DFT results

ZnAl5 (P2/m)
functional: DFT-PBEsol
volume per atom: 15.9 Å³/atom

orthorhombic In3BiTe4 (Pmmn), Mg(In) center (site 2 of 2), 1 in every 12 substituted
functional: DFT-r2SCAN
DOS within ~0.4 eV of EF: 0.406 states/eV per atom

orthorhombic Hf2ZrTiN2 (Amm2), (010) surface plane, 3.7 Å thick layer
functional: r2SCAN+SOC
remark: doubtful: it includes the strain energy of another functional's geometry
γ_surf: 2.44 J m-2

tetragonal Ti2RuAu (P4/mmm), (110) surface plane, 8.6 Å thick layer
functional: HSE12s+SOC
vacuum work function: 4.41 eV

tetragonal HfCrN (P4/nmm), (100) surface plane, 9.3 Å thick layer
functional: DFT-r2SCAN
remark: doubtful
net magnetic moment μ: 0.39 μB/atom

orthorhombic Pb4CdS5 (Immm), (100) surface plane, 4.1 Å thick layer
functional: vdW-DF2
remark: doubtful: the cells may differ in a second way, such as a distortion that only some of them made, so their differences needn't come from the stated change
calculated Eg (direct): 1.535 eV

tetragonal CaHfAg2Sb4 (P4mm), neutral Ca(i) center, 32-atom supercell
functional: r2SCAN+D3(BJ)-ATM
DOS within ~0.4 eV of EF: 0.265 states/eV per atom

tetragonal Ta5MoCo4 (P4/mmm)
functional: DFT-r2SCAN
DOS within ~0.4 eV of EF: 1.079 states/eV per atom